First-principles data

Q: What does optB88-vdW//rev-vdW-DF2 give for CH$_2$CH(a) → C$_2$H$_2$(a) + H(a) on RuAl(110)-Al/Ru (remark: not checked against measurements)?
A: The reaction energy relative to isolated adsorbed species, without coadsorbate interactions is -0.71 eV.

Task: estimate the RPBE//r2SCAN+rVV10 result for the etch step (*F)(*PH)GaF2 → the surface without it + GaF3(g) (GaF3 leaving; once the site has reacted with 3 HF) on bare GaP(110) (1.25 nm² cell) (remark: not checked against measurements).
Answer: energy change of reaction through to fully separated products 1.17 eV and product desorption energy 1.13 eV

Task: estimate the r2SCAN+rVV10//rev-vdW-DF2 result for the reaction MoCp2Cl2* → MoCp2Cl* + Cl* on Mo(110) (remark: this method puts whole depositions too far uphill; an adsorbate's ring lies on the surface, and has nearly left its metal).
Answer: reaction energy relative to isolated adsorbed species, without coadsorbate interactions -3.46 eV

Q: What does optB88-vdW//rev-vdW-DF2 give for the reaction Ti(CH3CH(CH3)O)4* → Ti(CH3CH(CH2)O)(CH3CH(CH3)O)3* + H* on Si/Ti-terminated C54-TiSi2(131) (axes a < b < c) (remark: this method puts whole depositions too far uphill)?
A: The reaction energy relative to isolated adsorbed species, without coadsorbate interactions is 0.27 eV.

Task: estimate the RPBE//rev-vdW-DF2 result for the elementary step CH$_2$CHCHC* + * → CHCHCHC* + H* on Pt(111) (remark: not checked against measurements).
Answer: reaction energy relative to isolated adsorbed species, without coadsorbate interactions 0.19 eV

Q: What does r2SCAN+rVV10 give for the etch step (*Si)SiBr3 + Cl2(g) → *SiCl + SiBr3Cl(g) (Cl2 breaking the last Si-Si back bond; once the site has reacted with 2 Br2) on bromine-passivated Si(100)-2×1 surface with one bromine atom on each dimer atom (1.18 nm² surface cell) (remark: not checked against measurements; includes the strain of a crowded layer; may include the relief of strain in an etched pit)?
A: The ΔE (separated reactants → separated products) is -5.45 eV.

Q: What does r2SCAN+rVV10 give for the reaction Sn (adatom) + Si (top layer) → Sn (top layer) + Si (adatom) (an adatom's exchange into the top layer) on clean 2×1 surface of pseudomorphic Si$_{0.5}$Ge$_{0.5}$(001) with the Si in-plane lattice parameter (in-plane strain −2.0%) (2.36 nm² surface cell) (remark: not checked against measurements; one random arrangement of the alloy)?
A: The energy of reaction is 0.62 eV and the ΔE to the best-site product found is 0.49 eV.

Task: estimate the r2SCAN+rVV10//rev-vdW-DF2 result for the reaction N2H4* + O* → NH2NH* + OH* on Ru(10-15) precovered with 8.9 O per nm² (1.35 nm² cell) (remark: not checked against measurements; the layer rearranges into a higher form than its reference, and a lower one may exist; the search may have missed a lower arrangement of the layer).
Answer: reaction energy relative to isolated adsorbed species, without coadsorbate interactions 0.06 eV

Q: What does r2SCAN+rVV10//rev-vdW-DF2 give for the reaction SiBr2Cl* → SiBr2* + Cl* on Mo/Si-terminated tetragonal MoSi2(110) (remark: not checked against measurements)?
A: The reaction energy relative to isolated adsorbed species, without coadsorbate interactions is -0.22 eV.

Task: estimate the optB88-vdW//rev-vdW-DF2 result for CH$_3$C(C)(CH$_3$)NH$_2$* dissociation into CH$_3$C(C)CH$_3$* and NH$_2$* on W(110) (remark: not checked against measurements).
Answer: reaction energy relative to isolated adsorbed species, without coadsorbate interactions -0.59 eV

Task: estimate the r2SCAN+rVV10 result for the reaction Ga(C2H5)2* → GaH(C2H5)* + C2H4(g) (β-hydride elimination; the group's β H atom goes to the Ga atom that bore the alkyl) at the two atoms of one dimer (Ge-Ga(C2H5)2 and Ge-H) on otherwise H-covered Si(001)-2×1, with its top layer of Ge (2.36 nm² supercell) (remark: not checked against measurements).
Answer: E(separated products) − E(initial state) 1.48 eV, ΔE$_{rxn}$ to the adsorbed products, prior to product desorption 0.87 eV and desorption energy of the gas-phase product 0.61 eV

Task: estimate the r2SCAN+rVV10//rev-vdW-DF2 result for N(CH$_3$)$_2$(a) → CH$_3$NCH$_2$(a) + H(a) on CoSi$_2$(110)-Co/Si (remark: not checked against measurements).
Answer: reaction energy relative to isolated adsorbed species, without coadsorbate interactions 0.25 eV

Q: What does RPBE//r2SCAN+rVV10 give for the reaction O-H* + O-Ge(OH)3* → (O)2Ge(OH)2* + H2O (condensation; following O-H* + GeCl4 → O-GeCl3* + HCl and then O-GeCl3* + H2O → O-GeCl2(OH)* + HCl and then O-GeCl2(OH)* + H2O → O-GeCl(OH)2* + HCl and then O-GeCl(OH)2* + H2O → O-Ge(OH)3* + HCl; the grafted Ge is bonded to one O of the surface) on OH-functionalized amorphous SiO$_2$ (4.1 groups/nm²) (1.45 nm² supercell) (remark: not checked against measurements; one patch of a glass that a learned potential made)?
A: The E(separated products) − E(initial state) is -0.12 eV.

Q: What does optB88-vdW//rev-vdW-DF2 give for the surface reaction Al(CH$_3$)$_2$* + ZrF$_4$* → Al(CH$_3$)$_2$F* + ZrF$_3$* on Al-terminated D0_23-ZrAl$_3$(110) (remark: this method puts whole depositions too far uphill)?
A: The reaction energy relative to isolated adsorbed species, without coadsorbate interactions is 0.44 eV.

Task: estimate the optB88-vdW//rev-vdW-DF2 result for the reaction SiF* → F* + Si* on Ir(100) (remark: not checked against measurements).
Answer: reaction energy relative to isolated adsorbed species, without coadsorbate interactions 1.68 eV

Task: estimate the RPBE//rev-vdW-DF2 result for the elementary step SiBrI$_2$* → SiI$_2$* + Br* on the Si-terminated (210) surface of HfSi (cell with b < c < a) (remark: not checked against measurements).
Answer: reaction energy relative to isolated adsorbed species, without coadsorbate interactions -0.47 eV

Q: What does r2SCAN+rVV10//rev-vdW-DF2 give for the dissociation of adsorbed CCHCHCHCC into adsorbed CCHCHCHC and adsorbed carbon on the Si-terminated TiSi(210) surface (axis setting b < c < a) (remark: not checked against measurements; the surface itself rearranges)?
A: The reaction energy relative to isolated adsorbed species, without coadsorbate interactions is 0.77 eV.

Task: estimate the r2SCAN on r2SCAN+rVV10 geometries result for the reaction Si-N + CH3OH → Si-OCH3 + H-N of one molecule with one Si-N bond in vitreous Si$_2$N$_2$O (mean of representative bonds, n = 3) (remark: the same calculation in r2SCAN+rVV10 missed its lab check on reaction energies; a learned potential made the glass; at some sites the attacked bond doesn't fully break).
Answer: reaction energy relative to the gas-phase molecule and the pristine glass (negative = exothermic) 2.63 eV

Task: estimate the optB88-vdW//rev-vdW-DF2 result for breakdown of CHCCH already adsorbed on Hf/N-terminated HfN(100) into CHC* and CH* (remark: not checked against measurements).
Answer: reaction energy relative to isolated adsorbed species, without coadsorbate interactions 1.36 eV

Task: estimate the r2SCAN+rVV10 result for the etch step (*Ge)(*GeH)GeF2 + F2(g) → (*GeH)GeF3 + *GeF (F2 breaking the Ge-Ge back bond; once the site has reacted with 1 HF) on Ge(110) with a monolayer of H (one on each outermost Ge atom) (1.36 nm² surface cell) (remark: not checked against measurements).
Answer: ΔE (separated reactants → product) -6.58 eV

Task: estimate the optB88-vdW//rev-vdW-DF2 result for Al(CH$_3$)$_3$* ⟶ Al(CH$_3$)$_2$* + CH$_3$* on Al/Ir-terminated IrAl(110) with a CH$_2$CHCH$_2$ areal density of 2.9 per nm² (surface cell area 1.02 nm²) (remark: this method puts whole depositions too far uphill; a bond is so stretched that an adsorbate may be little more than its pieces; an adsorbed state may be short-lived; it may split as it lands).
Answer: reaction energy relative to isolated adsorbed species, without coadsorbate interactions -0.58 eV

Q: What does RPBE//r2SCAN+rVV10 give for the ligand transfer F* + TiCl4 → Cl* + TiFCl3, which hands Cl to the added Al atom (originally bonded to 5 F; already with 2 Cl in place of as many F) on α-AlF$_3$(01$\bar{1}$2) with one extra AlF$_3$ formula unit (1.92 nm² surface cell) (remark: not checked against measurements; a state may be metastable)?
A: The ΔE$_{rxn}$ (separated reactants → separated products, lowest-energy surface configuration found) is 0.25 eV.

Q: What does r2SCAN+rVV10 give for the reaction O-AlEt2* + H2O → O-AlEt(OH)* + C2H6 (co-reactant's ligand exchange; following O-H* + AlEt3 → O-AlEt2* + C2H6; the grafted Al is bonded to two O of the surface) on hydroxylated monoclinic ZrO$_2$($\bar{1}$11), with 4.5 bridging OH per nm² (1.33 nm² supercell) (remark: not checked against measurements; other bonds change too)?
A: The ΔE$_{rxn}$ (separated reactants → separated products) is -2.07 eV, the reaction energy ΔE from non-interacting reactants to adsorbed products, desorption not included is -2.37 eV and the desorption energy of the gas-phase product is 0.30 eV.

Task: estimate the r2SCAN+rVV10//rev-vdW-DF2 result for the reaction AlH(N(CH3)2)* → Al(N(CH3)2)* + H* on Al-terminated NiAl(100) (remark: this method puts whole depositions too far uphill).
Answer: reaction energy relative to isolated adsorbed species, without coadsorbate interactions -0.09 eV